crystal	space group	theory	result
BiSc5Te4	Immm, No. 71	r²SCAN+rVV10	plasma frequency 4.27 eV; rms Fermi velocity 5.21 ×10⁵ m/s; resistivity times mean free path 14.7 ×10⁻¹⁶ Ω m²; lowest plasma frequency 3.92 eV; highest plasma frequency 4.67 eV; resistivity times mean free path along best axis 12.6 ×10⁻¹⁶ Ω m²
CaMgSn	P4/nmm, No. 129	r2SCAN	states at Fermi level with spin-orbit coupling 0.03 per eV per atom
AcAlOsO6	P312, No. 149	r2SCAN	field gradient Vzz (Al) -1.37 ×10²¹ V/m²; field gradient's asymmetry (Al) 0.04; quadrupole coupling size (Al) 4.86 MHz; highest NQR line (Al) 1.46 MHz; field gradient Vzz (Ac) -19.3 ×10²¹ V/m²; field gradient's asymmetry (Ac) 0.53
Sc3Zr3MnSb2	P-62m	r2SCAN	nearest neighbours (Sc–Mn) 2.69 Å; nearest neighbours (Sc–Sb) 2.96 Å; nearest neighbours (Zr–Mn) 3.04 Å
Ba6Ge2F	P21/c, No. 14	r2SCAN	nearest neighbours (Ba–F) 2.74 Å; nearest neighbours (Ba–Ge) 3.35 Å
LiPbSeI	R3m	r²SCAN shifted to the HSE06 gap + spin-orbit coupling	refractive index at long wavelengths 2.78; electronic permittivity 7.72; refractive index at 589 nm 3.20; birefringence at long wavelengths 0.008; birefringence at 589 nm 0.067; onset of direct absorption at 1 per μm 1.77 eV
PdInGa2	Cmcm, No. 63	r2SCAN	resistivity times mean free path along worst axis 16.7 ×10⁻¹⁶ Ω m²
Cs2ReBr2Cl4	I4/mmm	r²SCAN+rVV10	hole mass (in the ab plane) 3.3 m_e; hole mass (along c) 46 m_e
Nd2NiO4	P42/ncm	r²SCAN+U	mean Bader charge (Nd) 2.15 e; mean Bader charge (Ni) 1.26 e; mean Bader charge (O) -1.39 e
Cs2Al2GeSi	P4mm, No. 99	r2SCAN	quadrupole coupling size (Ge) 13.7 MHz; highest NQR line (Ge) 2.28 MHz; field gradient Vzz (Si) -1.64 ×10²¹ V/m²; field gradient's asymmetry (Si) 0.00
WMoCo	Fddd, No. 70	r2SCAN	permittivity at 633 nm (ε1) 7.6; permittivity at 633 nm (ε2) 38
Zn2VWO6	P21/c, No. 14	r²SCAN+U	electron density of states mass 2.2 m_e; effective density of conduction states at 300 K 8.3e+19 per cm³; distance to the next conduction band of its spin 0.66 eV; hole mass 2.1 m_e; hole density of states mass 4.1 m_e; effective density of valence states at 300 K 2.1e+20 per cm³
Zr2AuGe2	P4/mbm	r2SCAN	states at the Fermi level per eV per atom of its element (Zr 4d) 0.64; states at the Fermi level per eV per atom of its element (Au 5d) 0.075; states at the Fermi level per eV per atom of its element (Ge 4s) 0.006; states at the Fermi level per eV per atom of its element (Ge 4p) 0.095
Pd5AuZn6	Cmmm, No. 65	r2SCAN	calculated band gap with spin-orbit coupling 0.00 eV
CaMg14VO16	Pmmm, No. 47	r²SCAN+U	mean electron effective mass 0.37 m_e
Nb2VMn5B2	P4/mbm, No. 127	r2SCAN	formation energy -0.28 eV/atom